{"formula": "cubic germanium (Ge)", "sg": "Fd-3m", "case": "He on an interstitial site at the Shockley partial with a 30° angle between Burgers vector and dislocation line, Burgers vector 1/6⟨112⟩, line along ⟨110⟩, glide plane (111), core structure: glide set, with its core atoms paired along the line, one defect per 16.1 Å of line", "xc": "r2SCAN", "distance from He to its nearest atom (at the core, charge 0) [Å]": 2.72, "Löwdin charge of He (at the core, charge 0) [e]": 0.03, "distance of its best site from the core's centre (charge 0) [Å]": 0.4, "excess Voronoi volume of its best site in the clean core (charge 0) [%]": 5.1}